Calculated properties

crystal & system & theory & remark & result \\
\hline
amorphous SiO$_2$ surface with OH at an areal density of 4.1 nm⁻² & N atom (in a molecule with no bond to the surface; bonded to H and 2 C; accepting an H bond from O) of intact adsorbed HNEtMe, coverage 0.69 per nm² & r2SCAN ΔSCF on r2SCAN+rVV10 geometries & its lab check passed, but had no case like this; one small patch, and a learned potential made the glass; the surface is metastable, as it has a lower form; at best metastable, as a reacted form is lower & N 1s core-level binding energy (CLBE, from the surface's pre-adsorption vacuum level, aligned to one measured peak) 405.30 eV \\
hydroxylated ($\bar{1}$11) facet of m-HfO$_2$ bearing 2.3 terminal and 2.3 bridging OH groups plus 2.3 adsorbed H$_2$O per nm² & N atom (in C6H18N3Zr; bonded to 2 C and Zr, and to Hf of the surface) of the adsorbed product of the step O-H* + Zr(NMe2)4 → O-Zr(NMe2)3* + HNMe2, coverage 0.76 per nm² & r2SCAN ΔSCF on r2SCAN+rVV10 geometries & its lab check passed, but had no case like this; the product may have lower forms & N 1s core-level binding energy (CLBE, from the surface's pre-adsorption vacuum level, aligned to one measured peak) 403.08 eV \\
bare GaN(10-10) & surface N atom (bonded to H and 3 Ga; level with the adsorbate-free surface's top heavy atom) beside the adsorbed product of the step NH3 → NH2* + H* (NH3 dissociates at a bond to H), coverage 1.01 per nm² & HSE06 ΔSCF on r2SCAN+rVV10 geometries & its lab check passed, but had no case like this; the product may have lower forms & N 1s core-level binding energy (CLBE, from the surface's pre-adsorption vacuum level, aligned to one measured peak) 402.90 eV; N 1s binding energy shift relative to the substrate peak 1.11 eV \\
clean (0001) surface of β-Si$_3$N$_4$ & surface N atom (bonded to 3 Si, and to Hf of the adsorbate; level with the adsorbate-free surface's top heavy atom) beside reacted HfCp(NMe2)3 (split into C11H22HfN3 (on N and Si) and H (on N)), coverage 0.67 per nm² & HSE06 ΔSCF on r2SCAN+rVV10 geometries & its lab check passed, but had no case like this; the surface is metastable, as it has a lower form; other products may be lower & N 1s core-level binding energy (CLBE, from the surface's pre-adsorption vacuum level, aligned to one measured peak) 402.71 eV; N 1s binding energy shift relative to the substrate peak 0.05 eV \\
clean (110) surface of molybdenum & N atom (bonded to C and W, and to Mo of the surface; one of 2 alike) of intact adsorbed W(NtBu)2(NMe2)2, coverage 0.65 per nm² & RPBE ΔSCF on r2SCAN+rVV10 geometries & its lab check passed, but had no case like this; partly dissociated, with a bond stretched by over 18%; at best metastable, as a reacted form is lower & E$_B$(N 1s) (E$_F$ = 0, calibrated to one experimental line) 396.98 eV \\
bare Ge(100), with buckled dimers (p(2×2)) & N atom (in C2H6N; bonded to 2 C, and to Ge of the surface) of the adsorbed product of the step Ti(NMe2)4 → Ti(NMe2)3* + NMe2*, coverage 0.78 per nm² & r2SCAN ΔSCF on r2SCAN+rVV10 geometries & its lab check passed, but had no case like this; the product may have lower forms & N 1s core-level binding energy (CLBE, from the surface's pre-adsorption vacuum level, aligned to one measured peak) 402.58 eV \\
hydroxylated monoclinic ZrO$_2$($\bar{1}$11) surface (4.5 bridging OH/nm²) & N atom (in C12H29N3Ta; bonded to 2 C and Ta; N-C 1.46 to 1.47 Å, N-Ta 2.02 Å) of the adsorbed product of the step O-H* + Ta(NtBu)(NEt2)3 → O-Ta(NtBu)(NEt2)2* + HNEt2, coverage 0.75 per nm² & PBEsol ΔSCF on r2SCAN+rVV10 geometries & its lab check passed, but had no case like this; the product may have lower forms & N 1s core-level binding energy (CLBE, from the surface's pre-adsorption vacuum level, aligned to one measured peak) 402.50 eV \\
(010)-oriented β-Ga$_2$O$_3$ with a hydroxylated surface (terminal OH: 5.8 × 10¹⁴ cm⁻², bridging OH: 5.8 × 10¹⁴ cm⁻²) & N atom (in C11H25HfN3; bonded to H, 2 C and Hf; donating an H bond to O) of reacted HfCp(NMe2)3 (turned into C11H25HfN3 (with H2 from the slab, on O)), coverage 0.73 per nm² & r2SCAN ΔSCF on r2SCAN+rVV10 geometries & its lab check passed, but had no case like this; other products may be lower & N 1s core-level binding energy (CLBE, from the surface's pre-adsorption vacuum level, aligned to one measured peak) 404.93 eV \\
Ru(0001) with a quarter monolayer of atomic oxygen adsorbed at hcp hollows in a (2×2) arrangement & N atom (bonded to H, C and Si; donating an H bond to O; one of 2 alike) of intact adsorbed SiH2(NHtBu)2, coverage 0.57 per nm² & RPBE ΔSCF on r2SCAN+rVV10 geometries & its lab check passed, but had no case like this; at best metastable, as a reacted form is lower & E$_B$(N 1s) (E$_F$ = 0, calibrated to one experimental line) 397.84 eV \\
bare TiN (100) substrate & N atom (in C2H6N; bonded to 2 C, and to Ti of the surface) of the adsorbed product of the step Sn(NMe2)4 → Sn(NMe2)3* + NMe2*, coverage 0.86 per nm² & r2SCAN ΔSCF on r2SCAN+rVV10 geometries & its lab check passed, but had no case like this; the product may have lower forms; the hole is probably overscreened in this small cell & E$_B$(N 1s) (E$_F$ = 0, calibrated to one experimental line) 397.95 eV; N 1s binding energy shift relative to the substrate peak 0.73 eV; final-state (screening) contribution to the N 1s binding energy shift from the substrate line 1.05 eV \\
hydroxylated α-Al$_2$O$_3$(0001) surface with 15.3 bridging OH groups per nm² & N atom (in a molecule with no bond to the surface; bonded to N and C) of intact adsorbed benzotriazole, coverage 0.73 per nm² & PBEsol ΔSCF on r2SCAN+rVV10 geometries & its lab check passed, but had no case like this & N 1s core-level binding energy (CLBE, from the surface's pre-adsorption vacuum level, aligned to one measured peak) 404.05 eV \\
clean (100) surface of copper & N atom (in N2; bonded to N, and to Cu of the surface) of reacted N2O (split into N2 (on Cu) and O (on Cu)), coverage 0.99 per nm² & RPBE ΔSCF on r2SCAN+rVV10 geometries & other products may be lower & E$_B$(N 1s) (E$_F$ = 0, calibrated to one experimental line) 400.41 eV \\
amorphous SiO$_2$/amorphous InGaZnO$_4$ heterostructure & added N atom (bonded to 1 Si at 1.70 Å, 2 Zn at 1.95 to 2.20 Å and 1 In at 2.13 Å; 0.3 Å into the amorphous InGaZnO4 from the interface) at an O vacancy with 2 N in place of 2 O beside it (charge 0; 1.0 Å into the amorphous InGaZnO4 from the interface) in a stack & PBEsol ΔSCF on HSE06 geometries & atoms' shifts narrowly missed their lab check; one small model of the interface; includes a wider rearrangement of the stack & N 1s core level to amorphous InGaZnO$_4$ VBM energy separation (calibrated to one measured peak) 395.01 eV \\
Si(100)-(2×1), with one OH and one H on each dimer, and every OH on the same side of the row & N atom (in C3HCoNO4; bonded to H, O and Co, and to Si of the surface) of reacted Co(CO)3(NO) (turned into C3HCoNO4 (with H from the slab, on Si)), coverage 0.85 per nm² & PBEsol ΔSCF on r2SCAN+rVV10 geometries & its lab check passed, but had no case like this; the surface is metastable, as it has a lower form; other products may be lower; less sure, as electrons probably drifted into a level that the hole pulls down & N 1s core-level binding energy (CLBE, from the surface's pre-adsorption vacuum level, aligned to one measured peak) 404.63 eV \\